First-principles data

| Formula | Symmetry | System | Method | Remark | Result |
|---|---|---|---|---|---|
| La2TiO5 | Pnma | +2% biaxial strain in the (001) plane, other dimensions held | DFT-PBEsol | - | me* 2.28 m_0 |
| InBN2 | Pmm2 | - | r2SCAN+rVV10 | - | V/N 12 Å³/atom |
| orthorhombic PtPdSnSi | Pmc2₁, orthorhombic | - | PET-OMat-S (machine-learned potential) | - | V/N 18 Å³/atom |
| monoclinic ZrTi₅N₆ | C2/m, monoclinic | -1% equibiaxial strain in (001) | DFT-PBE | - | unit cell dimension a 15.68 angstrom; b-axis length 3.021 angstrom; unit cell dimension c 5.311 angstrom; crystal density 5.802 g/cm³; average nearest-neighbour interatomic distance 2.115 angstrom; distance from nitrogen to the closest atom in its first coordination shell 2.094 angstrom |
| tetragonal ordered GaP₀.₅As₀.₅ | P4̄m2, tetragonal | - | DFT-r2SCAN | - | V/N 21 Å³/atom |
| monoclinic NbMoO₄ | C2/m, monoclinic | +2.4% equibiaxial strain in (010) | DFT-r2SCAN | - | mean density of states in a window of roughly ±0.4 eV centred on EF 0.257 states/eV per atom; strain-induced change in total energy -0.301 meV per atom; ⟨σ∥⟩ (tension positive) 2.785 GPa |
| orthorhombic TiTaW | Imma, orthorhombic | under uniaxial strain of -2.4% in the [001] direction | DFT-PBEsol | - | V/N 17 Å³/atom |
| TlGaSSe | - | 2D sheet | DFT-HSE06 | doubtful | VBM depth below vacuum 7.1 eV |